Simulation summary

SiWO4 (100) (Cmmm), 12.7 Å film by DFT (LDA) -> workfunction 5.69 eV
AlIn2As2Sb (Imm2), neutral vacancy on the Sb sublattice, 30-atom cell, from the pure elements by DFT-PBE -> defect formation energy 2.26 eV